DFT-r2SCAN gives BaGe2 (#5) a magnetic moment of 0.00 Bohr magnetons per atom.
r²SCAN+rVV10 predicts that Na3Lu2Cl9 (P1) has a ρ of 3.46 g/cc, a formation energy with respect to competing phases of 18 meV per atom and an atomization energy per atom of 4.15 eV per atom.
DFT-r2SCAN predicts that Ba3In2S5I2 (I4/mmm) has an E_f of -1.62 eV per atom.
DFT-r2SCAN predicts that CsCuS2 (#63) (non-spin-polarized) has an E_f of -0.70 eV per atom.
an independent-particle absorption spectrum (r²SCAN, shifted to HSE06's gap) gives Li3Mg2ZnN3 (#44) (gap: HSE06, wavelength: 400, thickness: 500) an Abbe's number of 15.0.
DFT-r2SCAN predicts that LiTlO (#166) has an atomic volume of 15.8 A^3/atom.
DFT-r2SCAN gives GdNiSn (#216) an E_f of -0.58 eV per atom.
DFT-r2SCAN predicts that AgBiO2 (C2/m) has a ρ of 7.85 g/cc, a formation energy with respect to competing phases of 51 meV per atom and an atomization energy per atom of 3.52 eV per atom.